Computed values

formula	symmetry	method	volume by a learned potential, on a structure that it relaxed and DFT didn't [Å³ per atom]	formation energy by a learned potential, on a structure that it relaxed and DFT didn't [eV per atom]	energy above rivals by a learned potential, on a structure that it relaxed and DFT didn't [meV per atom]
Bi<sub>2</sub>Hf<sub>2</sub>KTa<sub>5</sub>	P4/nmm, tetragonal	a learned potential, on a structure that the potential relaxed and DFT didn't	26.18	-0.085	93
CuO<sub>6</sub>V<sub>2</sub>	R3, rhombohedral	a learned potential, on a structure that the potential relaxed and DFT didn't	10.62	-1.882	127